| Crystal | System | Theory | Remark | Result |
|---|---|---|---|---|
| gas-phase reaction Sn(OtBu)4 → Sn(OH)(OtBu)3 + Me2C=CH2 | - | r2SCAN-D4//PBE0-D3(BJ) | not checked against measurements | activation enthalpy at 298 K (one step) 211.1 kJ/mol |
| the gas-phase reaction CoHF → Co + HF | - | ωB97M-V//PBE0-D3(BJ) | not checked against measurements | activation enthalpy at 298 K (one step) 235.4 kJ/mol; Gibbs energy of activation at 298 K and 1 bar (one step) 230 kJ/mol; Gibbs energy of activation at 500 K and 1 bar (one step) 228 kJ/mol; Gibbs energy of activation at 700 K and 1 bar (one step) 226 kJ/mol |
| gas-phase reaction Mo(NtBu)2H(StBu) → Mo(NtBu)2 + tBuSH | - | PBE0-D3(BJ) | not checked against measurements; the saddle lies below the separated products; the products need a change of spin | activation enthalpy at 298 K (one step) 196.6 kJ/mol; activation entropy at 298 K and 1 bar (one step) 18 J/(mol K) |
| the gas-phase reaction TiCp2Et2 → TiCp2HEt + C2H4 | - | ωB97M-V//PBE0-D3(BJ) | not checked against measurements | activation enthalpy at 298 K (one step) 132.1 kJ/mol; Gibbs energy of activation at 298 K and 1 bar (one step) 133 kJ/mol; Gibbs energy of activation at 500 K and 1 bar (one step) 135 kJ/mol; Gibbs energy of activation at 700 K and 1 bar (one step) 137 kJ/mol |
| gas-phase reaction RuCp2 + SiH(NH2)3 → RuHCp + Si(NH2)3(cyclo[CHCHCHCHCH]) | second reactant: a molecular model of a hydride on nitride; surface modeled: silicon nitride | PBE0-D3(BJ)//ωB97X-D3(BJ) | not checked against measurements; the saddle lies below the separated products; another of the model's groups binds in the highest saddle, which may lie too low | activation enthalpy at 298 K (from separated reactants, singlet path) 197.8 kJ/mol |
| the gas-phase reaction MoOF4 + Si(NH2)4 → Mo(OSi(NH2)3)(NH2)F4 | second reactant: a molecular model of an amino group; surface modeled: silicon nitride | PW6B95-D3(BJ)//ωB97X-D3(BJ) (ωB97X-V for some structures) | not checked against measurements; part of the path wasn't followed, so the barrier may be higher | activation enthalpy at 298 K (from separated reactants, singlet path) 56.2 kJ/mol |
| gas-phase reaction V(NMe2)4 → VH(NMe2)3 + MeN=CH2 | - | ωB97M-V//PBE0-D3(BJ) | not checked against measurements | activation enthalpy at 298 K (one step) 202.7 kJ/mol; Gibbs energy of activation at 298 K and 1 bar (one step) 203 kJ/mol; Gibbs energy of activation at 500 K and 1 bar (one step) 202 kJ/mol; Gibbs energy of activation at 700 K and 1 bar (one step) 200 kJ/mol |
| the gas-phase reaction Al(CH3)BrCl → AlBr + CH3Cl | - | ωB97M(2)//PBE0-D3(BJ) | the same calculation in ωB97M-V missed its lab check on main-group barriers; the program warned about an electronic state | activation enthalpy at 298 K (one step) 434.8 kJ/mol |
| gas-phase reaction Al(CH3CH(CH2)CH3)2(N(CH3)2) → Al(CH3CH(CH2)CH3)(N(CH3)2)(CH3) + CH3CHCH2 | - | ωB97M(2)//PBE0-D3(BJ) | the same calculation in ωB97M-V missed its lab check on main-group barriers | activation enthalpy at 298 K (one step) 184.4 kJ/mol |
| homogeneous gas-phase protolytic reaction between MoO2Cl2 and N2H4 producing MoO2(NH2NH)Cl and HCl | - | ωB97M-V//ωB97X-D3(BJ) | this method missed its lab check on activation energies | activation enthalpy at 298 K (from separated reactants, singlet path) 14.9 kJ/mol |
| gas-phase reaction BH2(NHtBu) → BH2(NH2) + Me2C=CH2 | - | ωB97M-V//PBE0-D3(BJ) | not checked against measurements | activation enthalpy at 298 K (one step) 333.2 kJ/mol; Gibbs energy of activation at 298 K and 1 bar (one step) 326 kJ/mol; Gibbs energy of activation at 500 K and 1 bar (one step) 321 kJ/mol; Gibbs energy of activation at 700 K and 1 bar (one step) 315 kJ/mol |
| gas-phase reaction H2O + cyclo[OSiH2OSiH2OSiH2OSiH2] → HOSiH2OSiH2OSiH2OSiH2OH | second reactant: a molecular model of a siloxane ring of four Si; surface modeled: silica | r2SCAN-D4//ωB97X-D3(BJ) | not checked against measurements | activation enthalpy at 298 K (from separated reactants, singlet path) 96.9 kJ/mol |